With a collision-limit estimate on ωB97M-V//PBE0-D3(BJ), we obtain for the gas-phase reaction HfF4(OH2) → HfF4 + H2O (remark: not checked against measurements) a log10 of an upper bound on the high-pressure rate constant in s⁻¹ at 200 °C of 8.1, a log10 of an upper bound on the high-pressure rate constant in s⁻¹ at 300 °C of 9.4 and a log10 of an upper bound on the high-pressure rate constant in s⁻¹ at 400 °C of 10.4.

With a collision-limit estimate on ωB97M-V//PBE0-D3(BJ), we obtain for the gas-phase reaction Sn(OH) → Sn + OH (remark: not checked against measurements; spin-orbit coupling is treated only roughly) a log10 of an upper bound on the high-pressure rate constant in s⁻¹ at 200 °C of -23.2, a log10 of an upper bound on the high-pressure rate constant in s⁻¹ at 300 °C of -16.6 and a log10 of an upper bound on the high-pressure rate constant in s⁻¹ at 400 °C of -11.9.

Calculations on the gas-phase reaction AlCl2(OSiH3) → AlCl2 + OSiH3 with a collision-limit estimate on r2SCAN-D4//PBE0-D3(BJ) (remark: not checked against measurements) yield a log10 of an upper bound on the high-pressure rate constant in s⁻¹ at 200 °C of -39.6, a log10 of an upper bound on the high-pressure rate constant in s⁻¹ at 300 °C of -29.5 and a log10 of an upper bound on the high-pressure rate constant in s⁻¹ at 400 °C of -22.4.

With a collision-limit estimate on ωB97M-V//PBE0-D3(BJ), we obtain for the gas-phase reaction Zr(NMe2)4(NH3) → Zr(NMe2)4 + NH3 (remark: not checked against measurements) a log10 of an upper bound on the high-pressure rate constant in s⁻¹ at 200 °C of 12.6.

With a collision-limit estimate on ωB97M(2)//PBE0-D3(BJ), we obtain for the gas-phase reaction WCl4(NH2)2 → WCl4(NH2) + NH2 (remark: not checked against measurements) a log10 of an upper bound on the high-pressure rate constant in s⁻¹ at 200 °C of -4.9, a log10 of an upper bound on the high-pressure rate constant in s⁻¹ at 300 °C of -0.7 and a log10 of an upper bound on the high-pressure rate constant in s⁻¹ at 400 °C of 2.3.

With a collision-limit estimate on ωB97M(2)//PBE0-D3(BJ), we obtain for the gas-phase reaction SiF(OH)3 → SiF(OH)2 + OH (remark: not checked against measurements) a log10 of an upper bound on the high-pressure rate constant in s⁻¹ at 200 °C of -45.0, a log10 of an upper bound on the high-pressure rate constant in s⁻¹ at 300 °C of -33.9 and a log10 of an upper bound on the high-pressure rate constant in s⁻¹ at 400 °C of -26.2.

Calculations on the gas-phase reaction Sb(nPr)3 → Sb(nPr)2 + nPr with a collision-limit estimate on ωB97M-V//PBE0-D3(BJ) (remark: not checked against measurements) yield a log10 of an upper bound on the high-pressure rate constant in s⁻¹ at 200 °C of -5.5, a log10 of an upper bound on the high-pressure rate constant in s⁻¹ at 300 °C of -0.9 and a log10 of an upper bound on the high-pressure rate constant in s⁻¹ at 400 °C of 2.3.

With a collision-limit estimate on PBE0-D3(BJ), we obtain for the gas-phase reaction GeCl(OH)3 → Ge(OH)3 + Cl (remark: not checked against measurements) a log10 of an upper bound on the high-pressure rate constant in s⁻¹ at 200 °C of -26.7, a log10 of an upper bound on the high-pressure rate constant in s⁻¹ at 300 °C of -19.0 and a log10 of an upper bound on the high-pressure rate constant in s⁻¹ at 400 °C of -13.6.

Calculations on the gas-phase reaction AsMe2(NEt2) → AsMe2 + NEt2 with a collision-limit estimate on ωB97M-V//PBE0-D3(BJ) (remark: not checked against measurements) yield a log10 of an upper bound on the high-pressure rate constant in s⁻¹ at 200 °C of -5.5, a log10 of an upper bound on the high-pressure rate constant in s⁻¹ at 300 °C of -1.1 and a log10 of an upper bound on the high-pressure rate constant in s⁻¹ at 400 °C of 1.9.

With a collision-limit estimate on ωB97M(2)//PBE0-D3(BJ), we obtain for the gas-phase reaction [ZnH(NMe2)]2 → 2 ZnH(NMe2) (remark: not checked against measurements) a log10 of an upper bound on the high-pressure rate constant in s⁻¹ at 200 °C of 3.2, a log10 of an upper bound on the high-pressure rate constant in s⁻¹ at 300 °C of 5.8 and a log10 of an upper bound on the high-pressure rate constant in s⁻¹ at 400 °C of 7.7.

Calculations on the gas-phase reaction [InH2(OEt)]2 → 2 InH2(OEt) with a collision-limit estimate on CCSD(T)//PBE0-D3(BJ) (remark: not checked against measurements) yield a log10 of an upper bound on the high-pressure rate constant in s⁻¹ at 200 °C of -3.6, a log10 of an upper bound on the high-pressure rate constant in s⁻¹ at 300 °C of 0.6 and a log10 of an upper bound on the high-pressure rate constant in s⁻¹ at 400 °C of 3.5.

With a collision-limit estimate on r2SCAN-D4//PBE0-D3(BJ), we obtain for the gas-phase reaction Pb(OMe)2 → Pb(OMe) + OMe (remark: not checked against measurements) a log10 of an upper bound on the high-pressure rate constant in s⁻¹ at 200 °C of -10.1, a log10 of an upper bound on the high-pressure rate constant in s⁻¹ at 300 °C of -5.1 and a log10 of an upper bound on the high-pressure rate constant in s⁻¹ at 400 °C of -1.6.

With a collision-limit estimate on PBE0-D3(BJ), we obtain for the gas-phase reaction GaCl2(OMe) → GaCl2 + OMe (remark: not checked against measurements) a log10 of an upper bound on the high-pressure rate constant in s⁻¹ at 200 °C of -18.1, a log10 of an upper bound on the high-pressure rate constant in s⁻¹ at 300 °C of -11.7 and a log10 of an upper bound on the high-pressure rate constant in s⁻¹ at 400 °C of -7.2.

With a collision-limit estimate on ωB97M-V//PBE0-D3(BJ), we obtain for the gas-phase reaction P(SiMe3)3 → P(SiMe3)2 + SiMe3 (remark: not checked against measurements) a log10 of an upper bound on the high-pressure rate constant in s⁻¹ at 200 °C of -16.7, a log10 of an upper bound on the high-pressure rate constant in s⁻¹ at 300 °C of -10.2 and a log10 of an upper bound on the high-pressure rate constant in s⁻¹ at 400 °C of -5.6.

Calculations on the gas-phase reaction Hf(OMe)4(NHMe2) → Hf(OMe)4 + HNMe2 with a collision-limit estimate on PBE0-D3(BJ) (remark: not checked against measurements) yield a log10 of an upper bound on the high-pressure rate constant in s⁻¹ at 200 °C of 10.3, a log10 of an upper bound on the high-pressure rate constant in s⁻¹ at 300 °C of 11.6 and a log10 of an upper bound on the high-pressure rate constant in s⁻¹ at 400 °C of 12.5.

With a collision-limit estimate on ωB97M(2)//PBE0-D3(BJ), we obtain for the gas-phase reaction MoCl5(OMe2) → MoCl5 + Me2O (remark: not checked against measurements) a log10 of an upper bound on the high-pressure rate constant in s⁻¹ at 200 °C of 10.2, a log10 of an upper bound on the high-pressure rate constant in s⁻¹ at 300 °C of 11.5 and a log10 of an upper bound on the high-pressure rate constant in s⁻¹ at 400 °C of 12.4.

With a collision-limit estimate on CCSD(T)//PBE0-D3(BJ), we obtain for the gas-phase reaction Mg(acac)2(NH3) → Mg(acac)2 + NH3 (acac: acetylacetonato) (remark: not checked against measurements) a log10 of an upper bound on the high-pressure rate constant in s⁻¹ at 200 °C of 10.3, a log10 of an upper bound on the high-pressure rate constant in s⁻¹ at 300 °C of 11.3 and a log10 of an upper bound on the high-pressure rate constant in s⁻¹ at 400 °C of 12.0.

With a collision-limit estimate on r2SCAN-D4//PBE0-D3(BJ), we obtain for the gas-phase reaction [Ge(NEtMe)2]2 → 2 Ge(NEtMe)2 (remark: not checked against measurements; at the collision or kT/h limit) a log10 of an upper bound on the high-pressure rate constant in s⁻¹ at 300 °C of 13.1.

With a collision-limit estimate on ωB97M(2)//PBE0-D3(BJ), we obtain for the gas-phase reaction AsH2(iPr) → AsH2 + iPr (remark: not checked against measurements) a log10 of an upper bound on the high-pressure rate constant in s⁻¹ at 200 °C of -8.9, a log10 of an upper bound on the high-pressure rate constant in s⁻¹ at 300 °C of -4.1 and a log10 of an upper bound on the high-pressure rate constant in s⁻¹ at 400 °C of -0.8.

With a collision-limit estimate on ωB97M(2)//PBE0-D3(BJ), we obtain for the gas-phase reaction Cr(PF3)5 → Cr(PF3)4 + PF3 (remark: not checked against measurements) a log10 of an upper bound on the high-pressure rate constant in s⁻¹ at 200 °C of -2.3, a log10 of an upper bound on the high-pressure rate constant in s⁻¹ at 300 °C of 1.3 and a log10 of an upper bound on the high-pressure rate constant in s⁻¹ at 400 °C of 3.8.

With a collision-limit estimate on ωB97M-V//PBE0-D3(BJ), we obtain for the gas-phase reaction [Zn(NMe2)2]2 → 2 Zn(NMe2)2 (remark: not checked against measurements) a log10 of an upper bound on the high-pressure rate constant in s⁻¹ at 200 °C of 2.3, a log10 of an upper bound on the high-pressure rate constant in s⁻¹ at 300 °C of 5.2 and a log10 of an upper bound on the high-pressure rate constant in s⁻¹ at 400 °C of 7.2.

With a collision-limit estimate on CCSD(T)//PBE0-D3(BJ), we obtain for the gas-phase reaction LaCl3 → LaCl2 + Cl (remark: not checked against measurements) a log10 of an upper bound on the high-pressure rate constant in s⁻¹ at 200 °C of -39.5, a log10 of an upper bound on the high-pressure rate constant in s⁻¹ at 300 °C of -29.7 and a log10 of an upper bound on the high-pressure rate constant in s⁻¹ at 400 °C of -22.8.

With a collision-limit estimate on ωB97M-V//PBE0-D3(BJ), we obtain for the gas-phase reaction PEtCl2 → PCl2 + Et (remark: not checked against measurements) a log10 of an upper bound on the high-pressure rate constant in s⁻¹ at 200 °C of -12.0, a log10 of an upper bound on the high-pressure rate constant in s⁻¹ at 300 °C of -6.4 and a log10 of an upper bound on the high-pressure rate constant in s⁻¹ at 400 °C of -2.5.

Calculations on the gas-phase reaction Ru(tfac)2 → Ru(tfac) + tfac (tfac: trifluoroacetylacetonato) with a collision-limit estimate on r2SCAN-D4//PBE0-D3(BJ) (remark: not checked against measurements; a ground state's spin is unsure) yield a log10 of an upper bound on the high-pressure rate constant in s⁻¹ at 200 °C of -29.7, a log10 of an upper bound on the high-pressure rate constant in s⁻¹ at 300 °C of -20.7 and a log10 of an upper bound on the high-pressure rate constant in s⁻¹ at 400 °C of -14.5.

With a collision-limit estimate on ωB97M-V//PBE0-D3(BJ), we obtain for the gas-phase reaction Ti(NHEt)(NMe2)3 → Ti(NMe2)3 + NHEt (remark: not checked against measurements; unsure, as CCSD(T) disagrees) a log10 of an upper bound on the high-pressure rate constant in s⁻¹ at 200 °C of -18.0, a log10 of an upper bound on the high-pressure rate constant in s⁻¹ at 300 °C of -11.5 and a log10 of an upper bound on the high-pressure rate constant in s⁻¹ at 400 °C of -6.9.

With a collision-limit estimate on CCSD(T)//PBE0-D3(BJ), we obtain for the gas-phase reaction RuCp(dmpd) → Ru(dmpd) + Cp (dmpd: 2,4-dimethylpentadienyl) (remark: not checked against measurements) a log10 of an upper bound on the high-pressure rate constant in s⁻¹ at 200 °C of -39.6, a log10 of an upper bound on the high-pressure rate constant in s⁻¹ at 300 °C of -28.9 and a log10 of an upper bound on the high-pressure rate constant in s⁻¹ at 400 °C of -21.5.

With a collision-limit estimate on CCSD(T)//PBE0-D3(BJ), we obtain for the gas-phase reaction WI2 → WI + I (remark: not checked against measurements) a log10 of an upper bound on the high-pressure rate constant in s⁻¹ at 200 °C of -18.3, a log10 of an upper bound on the high-pressure rate constant in s⁻¹ at 300 °C of -12.4 and a log10 of an upper bound on the high-pressure rate constant in s⁻¹ at 400 °C of -8.3.

Calculations on the gas-phase reaction [La(NEt2)3]2 → 2 La(NEt2)3 with a collision-limit estimate on ωB97M(2)//PBE0-D3(BJ) (remark: not checked against measurements) yield a log10 of an upper bound on the high-pressure rate constant in s⁻¹ at 200 °C of -2.5, a log10 of an upper bound on the high-pressure rate constant in s⁻¹ at 300 °C of 1.6 and a log10 of an upper bound on the high-pressure rate constant in s⁻¹ at 400 °C of 4.5.

Calculations on the gas-phase reaction Pt(CO)3(PH3) → Pt(CO)2(PH3) + CO with a collision-limit estimate on r2SCAN-D4//PBE0-D3(BJ) (remark: not checked against measurements) yield a log10 of an upper bound on the high-pressure rate constant in s⁻¹ at 200 °C of 9.8, a log10 of an upper bound on the high-pressure rate constant in s⁻¹ at 300 °C of 11.4 and a log10 of an upper bound on the high-pressure rate constant in s⁻¹ at 400 °C of 12.5.

Calculations on the gas-phase reaction Fe(CO)4(NMe3) → Fe(CO)4 + NMe3 with a collision-limit estimate on r2SCAN-D4//PBE0-D3(BJ) (remark: not checked against measurements; a ground state's spin is unsure) yield a log10 of an upper bound on the high-pressure rate constant in s⁻¹ at 200 °C of 7.2, a log10 of an upper bound on the high-pressure rate constant in s⁻¹ at 300 °C of 9.5 and a log10 of an upper bound on the high-pressure rate constant in s⁻¹ at 400 °C of 11.2.

Calculations on the gas-phase reaction SiCl(OiPr)3 → SiCl(OiPr)2 + OiPr with a collision-limit estimate on CCSD(T)//PBE0-D3(BJ) (remark: not checked against measurements) yield a log10 of an upper bound on the high-pressure rate constant in s⁻¹ at 200 °C of -37.4, a log10 of an upper bound on the high-pressure rate constant in s⁻¹ at 300 °C of -27.2 and a log10 of an upper bound on the high-pressure rate constant in s⁻¹ at 400 °C of -20.0.

With a collision-limit estimate on PBE0-D3(BJ), we obtain for the gas-phase reaction [YCl3]2 → 2 YCl3 (remark: not checked against measurements) a log10 of an upper bound on the high-pressure rate constant in s⁻¹ at 200 °C of -4.4, a log10 of an upper bound on the high-pressure rate constant in s⁻¹ at 300 °C of -0.4 and a log10 of an upper bound on the high-pressure rate constant in s⁻¹ at 400 °C of 2.4.